First-principles data

As measured, P (fibrous red phosphorus, P-1) at ambient pressure has a band gap of 1.9 eV. When β-white phosphorus (at 1 GPa) is calculated with rVV10, the theoretical band gap is 2.44 eV.
We ran r2SCAN on Sb₂Te₅ [#43] and found that its theoretical band gap is 0.88 eV.
When Al2In2PAsSb2 [Cm] (-0.5% uniaxial strain along [100]) is calculated with r2SCAN+SOC (remark: doubtful: the gap is so narrow that the bands may be crossed or inverted), the theoretical band gap is 0.04 eV.
We ran optB86b-vdW on HfTi2C2N [P3m1] and found that its theoretical band gap is 0.00 eV.
We ran HISS+SOC on intermetallic LiAu₂Sn [#225] and found that its theoretical band gap is 0.00 eV.
When Sr₂Zn₄InGaGe₂ [#38] is calculated with r2SCAN, the theoretical band gap is 0.00 eV.
When VInSbF₆ [#143] is calculated with PBEsol+U+SOC, the theoretical band gap is 1.54 eV.
When intermetallic RbMg₄Bi₃ [#123] is calculated with HSE03, the theoretical band gap is 0.89 eV.
We ran HSEsol on CaPb2Te3 [Immm] and found that its theoretical band gap is 1.56 eV.
When TiGeO₄ [#119] ((001)-plane biaxial strain: -2.4%) is calculated with HSEsol, the theoretical band gap is 4.22 eV.
We ran HSE06 on the scandium titanium boride ScTiB₄ [#191] and found that its theoretical band gap is 0.00 eV.
We ran rVV10 on the indium gallium aluminum arsenide InGa₂AlAs₄ [#121] and found that its theoretical band gap is 0.00 eV.